DFT results

MgFeO₂ [Pmmm], +0.5% isotropic strain within the (001) plane; DFT (LDA); volume: 9.1 Å³/atom
GeSiCSn [P3m1], +0.8% biaxial strain in the (0001) plane; DFT-r2SCAN; volume: 18.8 Å³/atom